Calculated properties

formula, space group, system, observed, theory, calculated band gap [eV]
InB2N3, P63/m, at 2 GPa, -, HSE06, 2.85
HfZrTi2Si8, Pm, +1.6% biaxial strain in the (100) plane, -, LAK, 0.00
NaLaZr2O6, R3, -, -, GGA-PBEsol, 3.95
MgCd4S4Te, R3m, "+2.4% uniaxial strain along [0001], other dimensions held", -, optB88-vdW, 0.00
BaSrScHfO6, F-43m, -, -, HSE06, 0.00
TaNbSi3C5, P3m1, -, -, HSE06, 0.00
Hf3CrN4, R-3m, -, -, SCAN+rVV10, 0.00
Zr4Ni, I4/mmm, -, -, r²SCAN, 0.00
LaF3, P63/mmc, -2% uniaxial strain along [0001], unstrained LaF3 (P-3c1): band gap 9.7 eV, QSGW, 12.77
CsLuCl2Br2, R3m, at 2 GPa, -, HSE06@PBE, 5.74
YFeIrSi2, I-4m2, -1% biaxial strain in the (001) plane, -, HISS+SOC, 0.00
Ta6W, C2/m, +3% biaxial strain in the (010) plane, -, GGA-PBEsol, 0.00
Ca3CdO4, Pmmm, -, -, GW (G₀W₀@r2SCAN), 3.87
K2UO4, I4/mmm, "+3% biaxial strain in the (100) plane, other dimensions held", -, HSE06, 3.90
HfTi2GeO8, Cmmm, -, -, DD-PBE0, 3.34
SnPtO4, I41md, -, -, LDA, 0.71